Compound, Symmetry, Case, Theory, Volume [A^3/atom]
SrNb2C2, P2/m, -2% biaxial strain in the (001) plane, DFT-r2SCAN, 17